First-principles data

Crystal; Space group; System; Method; Calculated band gap [eV]
SbSeO; I4/mmm; -; hybrid DFT (HSE06); 0.50
Ni2GeO4; Fd-3m; +1% biaxial strain in the (001) plane; PBEsol0; 4.47